{"compound": "amorphous SiO2 surface with an OH density of 4.1 nm⁻²", "system": "tetrakis(dimethylamido)hafnium adsorbed on a full inhibitor layer of dichlorodimethylsilane (bound by SiMe2Cl2 + H* → SiC2H6Cl* + HCl; 2.8 per nm²), supercell area 1.45 nm², p_gas = 10 Pa", "method": "transition-state theory on rev-vdW-DF2//r2SCAN+rVV10", "remark": "not checked against measurements; one patch of a glass that a learned potential made; the slab has a lower form; with estimated vibrations", "common logarithm of the fraction of sites occupied by the intact molecule at equilibrium at 250 °C, disregarding reactions": -10.2}